Calculated properties

r2SCAN predicts that GeS (germanium monosulfide) (P213) has a net magnetic moment μ of 0.0 μB per atom.
r2SCAN gives Cd2OsPd2Zr2 (I4/mmm) a net magnetic moment μ of 0.0 μB per atom.
r2SCAN gives Pr7In3O2 (Cmmm) (remark: 4f moments left out) a net magnetic moment μ of 0.0 μB per atom.
r2SCAN gives AlMg2Pt (P63/mmc) a net magnetic moment μ of 0.0 μB per atom.
HSE06 gives Mg2Hf3O8 (P63mc) a net magnetic moment μ of 0.0 μB per atom.
r2SCAN predicts that Ba7O21Ta6 (P63mc) has a net magnetic moment μ of 0.0 μB per atom.
r2SCAN predicts that CsCl-type AuMg has a net magnetic moment μ of 0.0 μB per atom.
r2SCAN gives CsNb2O4 (Pmmn) a net magnetic moment μ of 0.0 μB per atom.
HSE06+D3 gives AsCs7S2 (Immm) a net magnetic moment μ of 0.0 μB per atom.
r2SCAN+rVV10 gives V2Mo2O11 (P-1) a net magnetic moment μ of 0.0 μB per atom.
r2SCAN+rVV10 predicts that ThNF (R-3m) has a net magnetic moment μ of 0.0 μB per atom.
r2SCAN gives AcInLa4Ni2Pd2 (Pmmm) (remark: the magnetic order is undecided) a net magnetic moment μ of 0.0 μB per atom.